DFT results

Task: estimate the PET-OMat-S+D3(BJ) (machine-learned potential) result for InGaS2 (P-6m2).
Answer: elastic modulus C$_{44}$ 15.06 GPa and Poisson's ratio (Hill) 0.230

Task: estimate the SevenNet-0 (machine-learned potential) result for trigonal CaSnMoO6 (P312).
Answer: elastic modulus C$_{44}$ 32.18 GPa, Poisson's ratio (Hill) 0.329, aggregate compressional wave velocity V$_P$ 5.364 km/s, isotropic aggregate V$_S$ 2.706 km/s and θ$_D$ from elastic constants 376.7 K

Task: estimate the MACE-MPA-0+D3(BJ) (machine-learned potential) result for Ga6SbAs5 (P3m1).
Answer: elastic modulus C$_{44}$ 27.17 GPa, Poisson's ratio (Hill) 0.301, Vickers hardness H$_V$ from an empirical formula 4.853 GPa, aggregate compressional wave velocity V$_P$ 4.608 km/s, isotropic aggregate V$_S$ 2.460 km/s and θ$_D$ from elastic constants 284.3 K

Task: estimate the r2SCAN meta-GGA result for Al (Fm-3m).
Answer: elastic modulus C$_{44}$ 50.54 GPa
Measurements on it find a C44 of 28.5 GPa (fcc).

Q: What does PET-OMat-S (machine-learned potential) give for Fe$_3$Co$_2$Pt (P4/mmm, #123)?
A: The elastic modulus C$_{44}$ is 106.2 GPa.

Q: What does PET-OMAD-S (machine-learned potential) give for In$_3$PAs$_2$ (P3m1, #156)?
A: The elastic modulus C$_{44}$ is 23.18 GPa, the Poisson's ratio (Hill) is 0.292, the Vickers hardness H$_V$ from an empirical formula is 4.072 GPa, the aggregate compressional wave velocity V$_P$ is 4.149 km/s, the isotropic aggregate V$_S$ is 2.249 km/s and the θ$_D$ from elastic constants is 248.2 K.

Task: estimate the MACE-MPA-0 (machine-learned potential) result for Ti$_3$Ir$_3$GeSi$_2$ (P$\bar{6}$, #174).
Answer: elastic modulus C$_{44}$ 105.0 GPa

Task: estimate the PET-MAD-S 1.6 (machine-learned potential) result for Nb$_2$CSi (R$\bar{3}$m, #166).
Answer: elastic modulus C$_{44}$ 100.2 GPa, Poisson's ratio (Hill) 0.315, aggregate compressional wave velocity V$_P$ 6.791 km/s, isotropic aggregate V$_S$ 3.528 km/s and θ$_D$ from elastic constants 487.1 K